gaseous n-C4H10, name: butane
functional: binary-encounter-Bethe (BEB) theory on Hartree-Fock orbitals with an ωB97M-V threshold
remark: not checked against measurements
total electron-impact ionization cross section at 100 eV: 11.0 Å²
total electron-impact ionization cross section at 200 eV: 8.69 Å²
total electron-impact ionization cross section at 500 eV: 5.06 Å²
total electron-impact ionization cross section at 1000 eV: 3.06 Å²

gaseous SiCl3(NSi2H6), name: trichloro(disilylamino)silane
functional: binary-encounter-Bethe (BEB) theory on Hartree-Fock orbitals with an ωB97M-V threshold
remark: not checked against measurements
total electron-impact ionization cross section at 100 eV: 19.7 Å²
total electron-impact ionization cross section at 200 eV: 15.2 Å²
total electron-impact ionization cross section at 500 eV: 8.68 Å²
total electron-impact ionization cross section at 1000 eV: 5.20 Å²

gaseous YCl3(OH2), name: aquatrichloroyttrium
functional: binary-encounter-Bethe (BEB) theory on Hartree-Fock orbitals with an ωB97M-V threshold
remark: not checked against measurements; Hartree-Fock's electronic state may differ from DFT's
total electron-impact ionization cross section at 100 eV: 14.9 Å²
total electron-impact ionization cross section at 200 eV: 11.7 Å²
total electron-impact ionization cross section at 500 eV: 6.80 Å²
total electron-impact ionization cross section at 1000 eV: 4.11 Å²

gaseous AlMeBr2, name: dibromo(methyl)aluminium
functional: binary-encounter-Bethe (BEB) theory on Hartree-Fock orbitals with an ωB97M-V threshold
remark: not checked against measurements
total electron-impact ionization cross section at 100 eV: 12.5 Å²
total electron-impact ionization cross section at 200 eV: 9.41 Å²
total electron-impact ionization cross section at 500 eV: 5.28 Å²
total electron-impact ionization cross section at 1000 eV: 3.14 Å²

gaseous TaO(OH)3, name: trihydroxooxotantalum
functional: binary-encounter-Bethe (BEB) theory on Hartree-Fock orbitals with an ωB97M-V threshold
remark: not checked against measurements; Hartree-Fock's electronic state may differ from DFT's
total electron-impact ionization cross section at 100 eV: 10.3 Å²
total electron-impact ionization cross section at 200 eV: 8.92 Å²
total electron-impact ionization cross section at 500 eV: 5.62 Å²
total electron-impact ionization cross section at 1000 eV: 3.50 Å²

gaseous AsO2I, name: iododioxoarsenic
functional: binary-encounter-Bethe (BEB) theory on Hartree-Fock orbitals with an ωB97M-V threshold
remark: not checked against measurements
total electron-impact ionization cross section at 100 eV: 9.39 Å²
total electron-impact ionization cross section at 200 eV: 7.52 Å²
total electron-impact ionization cross section at 500 eV: 4.45 Å²
total electron-impact ionization cross section at 1000 eV: 2.71 Å²

gaseous WF5(NEtMe), name: (ethylmethylamido)pentafluorotungsten
functional: binary-encounter-Bethe (BEB) theory on Hartree-Fock orbitals with an ωB97M-V threshold
remark: not checked against measurements; Hartree-Fock's electronic state may differ from DFT's
total electron-impact ionization cross section at 100 eV: 16.6 Å²
total electron-impact ionization cross section at 200 eV: 14.7 Å²
total electron-impact ionization cross section at 500 eV: 9.45 Å²
total electron-impact ionization cross section at 1000 eV: 5.94 Å²

gaseous SiH2Cl2, name: dichlorosilane (DCS)
functional: binary-encounter-Bethe (BEB) theory on Hartree-Fock orbitals with an ωB97M-V threshold
remark: not checked against measurements
total electron-impact ionization cross section at 100 eV: 9.17 Å²
total electron-impact ionization cross section at 200 eV: 7.03 Å²
total electron-impact ionization cross section at 500 eV: 4.00 Å²
total electron-impact ionization cross section at 1000 eV: 2.39 Å²

gaseous EtCOOH, name: propionic acid
functional: binary-encounter-Bethe (BEB) theory on Hartree-Fock orbitals with an ωB97M-V threshold
remark: not checked against measurements
total electron-impact ionization cross section at 100 eV: 9.61 Å²
total electron-impact ionization cross section at 200 eV: 8.05 Å²
total electron-impact ionization cross section at 500 eV: 4.93 Å²
total electron-impact ionization cross section at 1000 eV: 3.04 Å²

gaseous Ge(OH)4, name: tetrahydroxygermane
functional: binary-encounter-Bethe (BEB) theory on Hartree-Fock orbitals with an ωB97M-V threshold
remark: not checked against measurements
total electron-impact ionization cross section at 100 eV: 9.45 Å²
total electron-impact ionization cross section at 200 eV: 8.14 Å²
total electron-impact ionization cross section at 500 eV: 5.09 Å²
total electron-impact ionization cross section at 1000 eV: 3.16 Å²

gaseous WO2H2, name: dihydridodioxotungsten
functional: binary-encounter-Bethe (BEB) theory on Hartree-Fock orbitals with an ωB97M-V threshold
remark: not checked against measurements; Hartree-Fock's electronic state may differ from DFT's
total electron-impact ionization cross section at 100 eV: 7.19 Å²
total electron-impact ionization cross section at 200 eV: 6.10 Å²
total electron-impact ionization cross section at 500 eV: 3.78 Å²
total electron-impact ionization cross section at 1000 eV: 2.35 Å²

gaseous MoO2ClBr, name: bromochlorodioxomolybdenum
functional: binary-encounter-Bethe (BEB) theory on Hartree-Fock orbitals with an ωB97M-V threshold
remark: not checked against measurements; Hartree-Fock's electronic state may differ from DFT's
total electron-impact ionization cross section at 100 eV: 12.1 Å²
total electron-impact ionization cross section at 200 eV: 9.88 Å²
total electron-impact ionization cross section at 500 eV: 5.95 Å²
total electron-impact ionization cross section at 1000 eV: 3.65 Å²